First-principles data

Crystal & Symmetry & Case & Method & Density of states within about 0.2 eV of the Fermi level [states/eV per atom] \\
\hline
Sc4Zr5 & I4/mmm & (101) surface, 8.1 Å film & WC & 1.421 \\